Computed values

formula & space group & system & method & remark & isotropic hyperfine coupling to arsenic-75 [MHz] & ⁷⁵As anisotropic hyperfine constant b (A∥ = a + 2b) [MHz] \\
\hline
zinc-blende GaAs & F-43m & S dopant on an As site next to a vacant Ga site, charge -1, spin 1/2, about Cs symmetry, nucleus: As with 4 Ga at 2.45 to 2.47 Å, 4.16 Å from the atom with the most spin, mean of 2 alike & PBEsol on HSE06 geometries & the isotropic part lacks core polarization; in a test radical the isotropic part was over 25% off the all-electron value & 8.97 & 10.1 \\